[r²SCAN+U] Ca3Cr2O7 in Cmc21, #36: rms displacement at 298 K (O, a) = 0.082 Å, rms displacement at 298 K (O, b) = 0.082 Å, rms displacement at 298 K (O, c) = 0.085 Å